Calculated properties

We ran DFT (r2SCAN) on FeAsI [Pmn21] and found that its V/N is 19.6 A^3/atom. We ran PET-OMAD-S (machine-learned potential) on 8H-SiC [P63mc] (-1% biaxial strain in the (0001) plane) and found that its energy relative to the unstrained structure is 3.747 meV per atom and its average in-plane normal stress (+ tensile, − compressive) is -5.901 GPa. We ran DFT (PBEsol) on K4PbP2 (potassium lead phosphide) [R-3m, #166] and found that its elastic modulus C33 is 24.06 GPa, its elastic modulus C44 is 7.05 GPa, its ν (Hill average) is 0.276, its polycrystalline longitudinal elastic wave velocity vl is 3.013 km/s, its isotropic aggregate VS is 1.676 km/s and its θD from the mean sound velocity is 166.8 K. When Ge6 Se1 Sn1 Te6 [Cm, #8] (+3% uniaxial strain parallel to [100]) is calculated with PET-OMat-S (machine-learned potential), the V/N is 29.0 A^3/atom. We ran CHGNet 0.3.0 (machine-learned potential) on TiTaO4 [R-3m] and found that its frequency of the lowest Γ-point optical mode (negative values denote imaginary frequencies) is 65.25 1/cm. We ran MACE-MPA-0 (machine-learned potential) on NaAgSe (sodium silver selenide) [P4/nmm, #129] ((001)-plane biaxial strain: +0.75%) and found that its energy relative to the unstrained structure is 0.386 meV per atom and its average in-plane normal stress (+ tensile, − compressive) is 0.356 GPa. When the W-Mn-Al compound WMn2Al [Fm-3m, #225] is calculated with DFT (PBE), the density is 10.40 g cm⁻³, the average nearest-neighbour interatomic distance is 2.552 angstrom, the unit cell dimension a is 5.894 angstrom and the average distance from the W site to its 8 nearest neighbors is 2.552 angstrom. When LaNdO3 (lanthanum neodymium oxide) [P3m1, #156] is calculated with SevenNet-l3i5 (machine-learned potential), the V/N is 16.1 A^3/atom.